First-principles data

compound  symmetry  case  theory  remark  excess energy with respect to bulk at 0 K [eV/atom]  excess energy normalized by the nominal surface area at 0 K [J/m^2]
W2N  I41/amd  free-standing 1.13 nm thick (101) film, 18 atomic layers, both faces W-terminated and cut 0.94 Å above the next N/W layer  r2SCAN meta-GGA  not checked against measurements; magnetic here, unlike the bulk, perhaps spuriously  0.424  3.18
ZrAl3  No. 139  isolated [110] nanowire with a diameter of 1.36 nm, made, D0_23, 48-atom axial repeat (Al36Zr12)  RPBE on rescaled r2SCAN geometries  not checked against measurements  0.489  1.52
Ta2N  No. 164  freestanding 1.47 nm thick membrane with (0001) surface orientation, made, 9 atomic layers, Ta termination top and bottom, bulk-truncated d_12(Ta–N) = 1.26 Å  RPBE on rescaled r2SCAN geometries  not checked against measurements  0.321  2.78
WSi2  No. 139  freestanding 4.09 nm thick membrane with (110) surface orientation, made, 18-layer slab  PBEsol on rescaled r2SCAN geometries  not checked against measurements  0.105  2.56